cubic Y2Ti2O7(110)/1:2 ordered perovskite Ba3MgNb2O9(11-20) heterojunction by r²SCAN+rVV10 with HSE06 band edges => valence-band edge of Y2Ti2O7 above that of Ba3MgNb2O9 -0.17 eV, conduction-band edge of Y2Ti2O7 above that of Ba3MgNb2O9 0.07 eV